* formation of CH₃* and OH* from CH₃OH* on molybdenum (321) precovered with C₆H₆ at an areal density of 1.2 × 10¹⁴ cm⁻², lateral cell area: 1.67 nm²: rev-vdW-DF2 (remark: this method missed its lab check on clean surfaces' barriers; the clean surface's cell may differ in width) change in apparent activation energy relative to the clean surface, both measured from the gas phase 0.06 eV
* a free-standing (111) film of 6 cation layers cut from cubic (fluorite, Fm-3m) CeO2, 1×2 cell, bare, doped with 2 Y for Ce and 1 O vacancy per 102 Å² cell, dopants in the middle layers: LDA on r²SCAN+rVV10 geometries (remark: not checked against measurements) solution energy (taking up bixbyite Y2O3 and giving off fluorite CeO2) 0.401 eV per Y, unsigned change in vacuum-level step relative to the undoped film 0.10 eV
* amorphous In-Ga-Zn oxide (In:Ga:Zn = 1:3:6), O atom (bonded to 1 Ga and 3 Zn; 3.22 Å from the defect) at an O vacancy with one H 2.9 Å away (charge -1; as H on metal; the missing O was bonded to 1 Ga and 3 Zn; the metals nearest to the vacant site are Zn at 1.7 Å, Ga at 1.7 Å, Zn at 1.7 Å, Zn at 2.6 Å and Zn at 2.9 Å): LAK on r²SCAN geometries (remark: such values missed their lab check; a learned potential made the glass; metals trap two of the electrons, and in HSE06 such forms are almost never as stable as charge +1) electric quadrupole coupling constant C_Q of the O-17 nucleus 2.15 MHz
* gas-phase protolytic ligand exchange between ReF₆ and (CH₃)₃CNH₂ forming Re((CH₃)₃CNH)F₅ and HF: ωB97X-D3(BJ) activation entropy ΔS‡ at 298 K and 1 bar for the doublet pathway from isolated reactants -185.2 J/(mol K), ΔZPVE from the separated reactants to the doublet TS 1.5 kJ mol⁻¹
* strontium and tungsten co-doped tetragonal-phase ZrO₂ (P42/nmc), at 6.25% and 6.25% of cation sites, respectively, σ = 0, single SQS configuration, Zr₂₈Sr₂W₂O₆₄: LDA (remark: the same calculation in r2SCAN+rVV10 missed its lab check) ⟨ε^S⟩, static relative permittivity 36.6, smallest principal static relative permittivity, strain-clamped 30.5, middle eigenvalue of the static dielectric tensor at fixed strain 33.1, maximum principal value of the clamped static dielectric tensor (constant strain) 46.3
* amorphous In-Zn-O with In:Zn = 1:2, Zn atom (neighbours O at 1.94, 1.96 and 2.01 Å; H at 1.66 Å; nearest metal Zn at 2.58 Å; 1.66 Å from the defect) at interstitial H (charge -1; as H on metal; nearest metals Zn at 1.7 Å, Zn at 1.7 Å, Zn at 2.6 Å, Zn at 2.7 Å and Zn at 2.9 Å): HSE06 ΔSCF on r²SCAN geometries (remark: not checked against measurements; a learned potential made the glass; usually not the lowest form at this charge; includes a lasting rearrangement of the glass; without the cell's charged background, about 0.2 eV higher per unit of positive charge) core-electron binding energy shift ΔCEBE of Zn 2p from the Zn mean in the defect-free film 0.14 eV
* OsAl in Pm3̄m, Ni impurity, rich limits from the elemental reference phases or the onset of spontaneous vacancy formation, neglecting secondary compound phases: optB86b-vdW on r²SCAN geometries (remark: the same calculation in r2SCAN missed its lab check; this route is in doubt) activation energy for Os-vacancy-mediated diffusion at equilibrium under Os-rich conditions, referenced to the most stable site 4.14 eV, Os-rich equilibrium activation enthalpy of diffusion via V_Al, with its most stable site as the zero of energy 6.91 eV, Al-rich equilibrium activation enthalpy of diffusion via V_Os, with its most stable site as the zero of energy 3.40 eV, activation energy for Al-vacancy-mediated diffusion at equilibrium under Al-rich conditions, referenced to the most stable site 9.12 eV
* Pt(OH)₄(H₂O)₂ + C₃H₄O₄ = Pt(C₃H₂O₄)(OH)₂(H₂O)₂ + 2 H₂O (aqueous), ligand, in any protonation state: malonate: ωB97M-V/SMD//B3LYP-D4 with 12 explicit outer waters (remark: not checked against measurements, and ωB97M-V/SMD's mean absolute error on binding constants is 2.5 log units) log K at 25 °C 9.2, standard free energy of reaction (ΔG°_r, 25 °C) -52.4 kJ mol⁻¹
* bare Al(111) surface, C atom (in C4F4; bonded to F and 2 C; C-F 1.34 Å, C-C 1.35 to 1.48 Å) of reacted hexafluorobutadiene (split into 2 × F (on Al) and C4F4 (on Al)), θ = 0.91 nm⁻²: r²SCAN on r²SCAN+rVV10 geometries (remark: other products may be lower) Bader charge on C in the ground state 0.62 e, final-state Bader charge of C, including the core-hole charge -0.53 e, change in adsorbate Bader electron population from the ground state to the core-hole state (overestimates electron transfer) 0.63
* Si in Fd-3m, Mn on Si's site at the 30° Shockley partial, Burgers vector 1/6⟨112⟩, line along ⟨110⟩, glide plane (111), core structure: glide set, with its core atoms paired along the line, one defect per 15.4 Å of line: HSE06 on r²SCAN geometries (remark: the same calculation in r2SCAN missed its lab check) defect–dislocation binding energy at E_F = E_V + 0.16 eV, positive for attraction 0.93 eV, defect–dislocation binding energy at E_F = E_V + 1.11 eV, positive for attraction 1.05 eV
* threefold-coordinated Si atom with one dangling bond and three O neighbours, near the interface between SiO₂ and Si₀.₇₅Ge₀.₂₅(001) strained to the Si lattice, 3.6 Å into the amorphous SiO2 from interface 2, total charge 0, reaction: Si-H + NH3 → Si-NH2 + H2: r²SCAN+rVV10 + transition-state theory with a kT/h prefactor (remark: one path at one site in one model; the products have a lower arrangement; not checked against measurements) log10 of the ZPE-corrected reverse rate constant in s⁻¹ at 125 °C -8.6, log10 of the ZPE-corrected reverse rate constant in s⁻¹ at 400 °C 0.4
* interstitial O atom near the interface of a SiO₂ layer on Si(110), d = 5.7 Å from interface 2 (a-SiO₂ side), H_1O_1 neighbour shell at q = 0, H_1Si_1 at q = -2: r2SCAN (remark: one site in one model; the defect moves or rebonds away from this site; not converged with the cell's size; the same calculation in HSE06 missed its lab check) E_t − E_v (0/-2), Si 0.25 eV
* solid Cu(C10H12NO)2 (C10H12NO has SMILES CC(C)N=c1cccccc1[O-]), molecular P41212 phase with a 4-formula-unit primitive cell: PBE0-D4//rev-vdW-DF2 (remark: the same calculation in rev-vdW-DF2 missed its lab check on differences between like compounds) static energy of sublimation ΔE_sub, phonons and molecular vibrations excluded 142.5 kJ mol⁻¹, solid-to-gas enthalpy change at 298 K 138.3 kJ mol⁻¹, D4 dispersion contribution to the static sublimation energy 163.8 kJ mol⁻¹
* hydroxylated hexagonal La₂O₃(0001) (10.0 OH nm⁻²), reaction OH* + aniline → NHPh* + H2O (surface group's replacement), lateral cell area of 1.20 nm²: HSE06-D3(BJ)//r²SCAN+rVV10 (remark: not checked against measurements; the product isn't quite the equation's) reaction energy from separated reactants to separated products 0.37 eV, reaction energy from separated reactants to adsorbed products, before desorption -0.41 eV, energy cost of desorbing the gaseous product from the surface 0.77 eV
* Si dangling bond (backed by one Ge, one O and one Si) with added SH near the interface of HfO2/SiO2 on Si0.5Ge0.5(001) strained to Si, 0.6 Å into Si₀.₅Ge₀.₅ from interface 1 (top (001) face of Si₀.₅Ge₀.₅, in contact with SiO₂): r2SCAN (remark: one site in one model; the site was built around H, so may be tight; a lower structure may be missing; not checked against measurements) E_B vs. free SH radical, positive if bound, constant charge 0 2.90 eV, SH removal energy to a free SH radical with E_F at the Si₀.₅Ge₀.₅ valence-band maximum 2.90 eV, SH binding energy vs. the free radical, positive when bound, E_F at Si₀.₅Ge₀.₅ mid-gap 2.90 eV, SH dissociation energy to the free SH radical, Fermi level at the conduction-band edge of Si₀.₅Ge₀.₅ 2.90 eV
* OH-terminated α-cristobalite SiO₂(101) bearing 4.9 single Si–OH groups per square nanometer, surface O atom (bonded to Si, and to V of the adsorbate; 0.4 Å below the adsorbate-free surface's top heavy atom) beside the adsorbed product of the step O-H* + VCl4 → O-VCl3* + HCl, θ = 0.61 nm⁻²: PBEsol ΔSCF on r²SCAN+rVV10 geometries (remark: its lab check passed, but had no case like this; the product may have lower forms) O 1s BE (vs. E_vac of the adsorbate-free surface, one-point calibration to experiment) 537.55 eV, XPS chemical shift of O 1s from the substrate component -0.39 eV
* VN in P6̄m2, Nb atom occupying a vanadium lattice site: optB86b-vdW on r²SCAN geometries (remark: not checked against measurements) solution energy of Nb relative to bulk Nb and bulk V 0.65 eV
* short-circuited Cr(001)/PbZr₀.₅Ti₀.₅O₃(001)/Cr(001) capacitor with a tetragonal P4mm film, 16 cation planes thick, ending in (Zr,Ti)O2 below and PbO above, ordered alloy, bcc Cr strained to fit the film, abrupt single-domain model, polarized away from the top interface, at the interface that the polarization points toward: r²SCAN+rVV10 (remark: not checked against measurements) distance between the film's outermost cation plane and the first electrode plane 1.78 Å, interface-plane rumpling on the electrode side 0.01 Å, σ_Bader (electrode half next to the interface) 1.41 e/nm², average net Bader charge of the outermost O in the film -1.30 e, maximum height of the film's O atoms above its outermost cation plane -0.23 Å
* Si2N2O in Cmc21, C on N's site next to P on Si's site, charge +1, spin 1/2, about C1 symmetry, nucleus: O with 2 Si at 1.61 to 1.63 Å, 2.79 Å from the atom with the most spin: r²SCAN on HSE06 geometries (remark: in a test radical the isotropic part was over 25% off the all-electron value) ¹⁷O Fermi contact term -0.63 MHz, axial component of the ¹⁷O hyperfine tensor, (A∥ − A_iso)/2 -3.07 MHz
* Pd monomer at an A step (square microfacet) on Au(111): transition-state theory on r²SCAN+rVV10 (remark: this method missed its lab check on barriers; the prefactor is assumed, and may be tenfold off; only a scale, as the barrier is under 3 kT) step-down rate per path via exchange with a step-edge atom at 400 °C 7.7e+10 s⁻¹
* WSi₂ in I4/mmm, F at an interstitial site, a further low-energy site, F surrounded by 1 Si and 2 W, offset 1.04 Å from the closest undisplaced Si position: PBEsol on rescaled r²SCAN geometries (remark: not checked against measurements) energy above the r2SCAN ground-state configuration (F coordinated by 1 Si and 1 W, ZPE not included) -0.04 eV
* a shorted capacitor of wurtzite Al0.86Sc0.14N (0001) between N-ended TaN(111) electrodes, 8 cation planes thick, ordered alloy with zigzag chains of the rarer cation, rock-salt TaN strained to fit the film, abrupt single-domain model: r²SCAN+rVV10 (remark: not checked against measurements) average out-of-plane polar cation–anion displacement in the bulk 0.56 Å
* amorphous In-Ga oxide (In:Ga = 2:1), In atom (neighbours O at 1.99, 2.03, 2.07 and 2.22 Å; nearest metal Ga at 3.00 Å; 2.51 Å from the defect) at an O vacancy (charge +2; the missing O was bonded to 3 In; nearest metals In at 2.2 Å, In at 2.3 Å, In at 2.5 Å, In at 3.4 Å and In at 3.4 Å): LAK ΔSCF on r²SCAN geometries (remark: not checked against measurements; a learned potential made the glass; without the cell's charged background, about 0.2 eV higher per unit of positive charge) core-electron binding energy shift ΔCEBE of In 3d from the In mean in the defect-free film 0.71 eV
* CpCo(CO)2 → O₂ → CH₃OH thermal ALD of Co on Co(0001), doses: 10 Pa for 2 s then 100 Pa for 10 s then 100 Pa for 10 s, with 5 s purges: a mean-field microkinetic model on optB88-vdW//rev-vdW-DF2 (worse than guessing on published processes) (remark: this model missed its lab check; the model has no sink for the precursor's carbon, so any that stays limits growth; saturation is unsure, as dense layers rebuild the surface) low-temperature edge of the ALD window for temperatures scanned from 50 to 400 °C 225 °C